Simulation summary

MgVO3 (Cmcm), (101) surface, ending in MgVO3 over MgVO3, from the bulk band edges; HSE; ionisation energy 6.13 eV
Te (R3̄, rhombohedral), (022̄1) slab, terminated by Te over Te, from the bulk band edges; r²SCAN+rVV10; ionisation energy 5.03 eV; vs experiment: Te (P3121): ionisation energy = 4.9 eV (photoemission threshold)
ScLiO₂ (I4₁/amd, tetragonal), vacancy on the lithium sublattice (VLi); r²SCAN with HSE06 band edges; (0/-) thermodynamic transition level above the valence band edge 0.94 eV; (0/-) thermodynamic transition level below the conduction band edge 4.81 eV
ordered Mg₀.₇₅Zn₀.₂₅O (Pmmm, orthorhombic), interstitial oxygen (Oᵢ), in the growth limit that most favours this defect; r²SCAN with HSE06 band edges; formation energy ΔE_f with the Fermi level at the center of the bandgap 3.57 eV
PdTi₆Sb (Pm3̄, cubic), (111) slab, terminated by half a plane of Sb over 3 Ti; r²SCAN; workfunction 3.57 eV
Cr₅AlSe₈ (F4̄3m, cubic), (111) slab, terminated by Cr over Al, from the bulk band edges; HSE; ionisation energy 4.25 eV
SnI₄O₁₂ (P1̄, triclinic), antimony-for-tin substitution (SbSn); r²SCAN+rVV10 with HSE06 band edges; (+/-) thermodynamic transition level above the valence band edge 2.97 eV; (+/-) thermodynamic transition level below the conduction band edge 1.23 eV
HfTaN (P4/nmm), (100) surface, ending in HfTaN over HfTaN; r²SCAN; workfunction 3.40 eV
GdB2C2 (P4/mbm); r²SCAN; minimum B–C interatomic distance 1.52 Å; minimum Gd–C interatomic distance 2.71 Å
diamond-cubic Ge (Fd3̄m, cubic), oxygen–fluorine defect pair (Oᵢ–Fᵢ); HSE; (+/-) thermodynamic transition level above the valence band edge 0.18 eV; (+/-) thermodynamic transition level below the conduction band edge 0.56 eV
m-HfO₂, tungsten-for-hafnium substitution (WHf); HSE (remark: some electrons of W_Hf(-3) may be the host's own; shallow levels aren't counted); minimum stable charge -3 e
SrCuSb (P63/mmc), Sn on Sb's site; HSE; (0/-) thermodynamic transition level above the valence band edge 0.00 eV; (0/-) thermodynamic transition level below the conduction band edge 0.40 eV
TiO₂, interstitial silver (Agᵢ) diffusion, anatase, charge state +1; RPA+ on HSE06's orbitals (remark: this method missed its lab check); migration energy for three-dimensional diffusion 0.88 eV
calciborite (CaB₂O₄), (110) slab, terminated by Ca over O, from the bulk band edges; r²SCAN; ionisation energy 4.82 eV
LaZnSbO (P4/nmm), Zr on La's site; r²SCAN with HSE06 band edges; number of singly occupied orbitals in the +1 charge state 0.00; number of singly occupied orbitals in the 0 charge state 1
Ba₃GeO₅ (P4/ncc, tetragonal), (101) slab, terminated by half a plane of O over O, O, Ba₂O, O, Ba₂Ge₂, O, Ba₂O, O, O, 2 O and O, from the bulk band edges; r²SCAN; ionisation energy 4.43 eV